Computed values

Q: What does PBEsol ΔSCF on r2SCAN+rVV10 geometries give for a surface O atom (bonded to O, Zn and In; 2.6 Å below the adsorbate-free surface's top heavy atom) beside reacted F2 (split into F (on Ga and Zn) and F (on Zn)) on pristine surface of amorphous InGaZnO4 (coverage 0.86 per nm²) (remark: its lab check passed, but had no case like this; one small patch, and a learned potential made the glass; other products may be lower)?
A: The oxygen 1s ionisation energy referred to the adsorbate-free surface's vacuum level after calibration against a single measured line is 538.13 eV and the oxygen 1s core-electron binding energy shift (ΔCEBE) from the same level in the substrate is 2.05 eV.

Task: estimate the r2SCAN ΔSCF on r2SCAN+rVV10 geometries result for an O atom (in Cl3HfMgO; bonded to Hf and Mg) of the adsorbed product of the step Mg-O-H* + HfCl4 → Mg-O-HfCl3* + HCl (earlier: MgCp2 binds at O-H and loses Cp as CpH, then H2O replaces the grafted group's Cp with OH, releasing CpH) on (101)-oriented α-cristobalite SiO2 with a single-silanol surface concentration of 4.9 × 10¹⁴ cm⁻² (coverage 0.61 per nm²) (remark: its lab check passed, but had no case like this; the product may have lower forms).
Answer: oxygen 1s ionisation energy referred to the adsorbate-free surface's vacuum level after calibration against a single measured line 535.94 eV, oxygen 1s core-electron binding energy shift (ΔCEBE) from the same level in the substrate -2.03 eV, initial-state contribution to the O 1s core-level shift relative to the substrate peak -1.14 eV and final-state (screening) contribution to the O 1s binding energy shift from the substrate line -0.89 eV